First-principles data

Calculations on Mg$_3$N$_2$ (P6$_3$/mmc, #194) with r2SCAN yield an average phonon frequency of the Mg atoms of 324 cm^-1 and an average phonon frequency of the N atoms of 471 cm^-1.
With r2SCAN, we obtain for α-P$_3$N$_5$ (C2/c, #15) a band center of the strongest IR absorption of 1406 cm^-1, an I$_{IR}$ of the strongest band of 1896 km/mol, a sum of infrared (IR) band intensities of 14210 km/mol and a highest longitudinal-optic (LO) polar mode frequency of 1537 cm^-1.
With r2SCAN+U and HSE06, we obtain for Mn$_2$HfWO$_8$ (Cmmm, #65) a static ε$_r$ of 26.8.
Calculations on SrYGa$_3$O$_7$ (Cmm2, #35) with r2SCAN yield a formation energy per atom of -2.67 eV/atom.
Calculations on zinc-blende CuBr with r2SCAN yield an isochoric specific heat capacity (298 K) of 0.338 J/g·K.
With r2SCAN, we obtain for olivine-type CaMgGeO$_4$ a band center of the strongest IR absorption of 697 cm^-1, an I$_{IR}$ of the strongest band of 481 km/mol, a sum of infrared (IR) band intensities of 3776 km/mol and a highest longitudinal-optic (LO) polar mode frequency of 833 cm^-1.
With r2SCAN+rVV10, we obtain for BaY$_2$S$_4$ (Pnma, #62) an isochoric specific heat capacity (298 K) of 0.366 J/g·K.
With HSE06 with spin–orbit coupling, we obtain for BaAg$_2$SiSe$_4$ (I222, #23) an a-axis Seebeck coefficient α$_a$ (undoped, T = 600 K) of -334 uV/K, an a-axis Seebeck coefficient α$_a$ (undoped, T = 900 K) of -210 uV/K, an intrinsic Seebeck coefficient along the b axis at 600 K of -141 uV/K, an intrinsic Seebeck coefficient along the b axis at 900 K of -67 uV/K, a c-axis Seebeck coefficient α$_c$ (undoped, T = 600 K) of -192 uV/K and a c-axis Seebeck coefficient α$_c$ (undoped, T = 900 K) of -140 uV/K.
Calculations on ScZrTaO$_6$ (P4$_2$nm, #102) with r2SCAN (remark: signs depend on the cell's orientation) yield a piezoelectric strain constant d15 of -1.1 pC/N, a piezoelectric strain constant d31 of -0.4 pC/N and a piezoelectric strain constant d33 of -0.1 pC/N.
Calculations on negative charge carriers (e⁻) in NbO$_2$ (I4$_1$/a, #88) with HSE06 with spin–orbit coupling yield a maximum power factor divided by relaxation time at 300 K of 13 ×10¹⁰ W/(m K² s), a maximum power factor divided by relaxation time at 600 K of 38 ×10¹⁰ W/(m K² s) and a maximum power factor divided by relaxation time at 900 K of 64 ×10¹⁰ W/(m K² s).
With r2SCAN, we obtain for TlRaIO$_6$ (P312, #149) (absolute temperature 600 K) a phonon thermal conductivity in the a direction inside one 100 nm grain of 1.0 W/mK, an intragranular κ$_{lat}$ along the b axis (grain size 100 nm) of 1.0 W/mK and an intragrain lattice thermal conductivity along c for a grain size of 100 nm of 0.78 W/mK.
Calculations on MoRu7 (P-6m2) with r2SCAN (remark: without LO-TO splitting) yield a top zone-centre optical mode of 246 cm^-1.
Calculations on valence-band holes in Zr$_3$WN$_6$ (Cmc2$_1$, #36) with HSE06 with spin–orbit coupling yield a thermoelectric power at 300 K and a carrier density of 1e+18 cm⁻³ of 656 uV/K, a thermoelectric power at 300 K and a carrier density of 1e+19 cm⁻³ of 458 uV/K, a thermoelectric power at 300 K and a carrier density of 1e+20 cm⁻³ of 262 uV/K and a thermoelectric power at 300 K and a carrier density of 1e+21 cm⁻³ of 85 uV/K.
Calculations on Pd2ZrO6 (P-31m) (at 300 K) with r2SCAN yield a phonon frequency below which 50% of the heat is carried of 93 cm^-1 and a phonon frequency below which 90% of the heat is carried of 206 cm^-1.
Calculations on InAlSnF$_6$ (Cm, #8) with r2SCAN+rVV10 and r2SCAN (remark: signs depend on the cell's orientation) yield a piezoelectric matrix element e$_{11}$ (stress-charge form) of -0.37 C/m2, a piezoelectric matrix element e$_{12}$ (stress-charge form) of -0.09 C/m2, a piezoelectric matrix element e$_{13}$ (stress-charge form) of 0.04 C/m2, a piezoelectric matrix element e$_{15}$ (stress-charge form) of -0.05 C/m2, a piezoelectric matrix element e$_{24}$ (stress-charge form) of -0.17 C/m2 and a piezoelectric matrix element e$_{26}$ (stress-charge form) of 0.04 C/m2.
Calculations on valence-band holes in Sr$_6$SnO$_8$ (Fm-3m, #225) with r2SCAN with spin–orbit coupling yield a thermoelectric power at 900 K and a carrier density of 1e+18 cm⁻³ of 845 uV/K, a thermoelectric power at 900 K and a carrier density of 1e+19 cm⁻³ of 646 uV/K, a thermoelectric power at 900 K and a carrier density of 1e+20 cm⁻³ of 448 uV/K and a thermoelectric power at 900 K and a carrier density of 1e+21 cm⁻³ of 253 uV/K.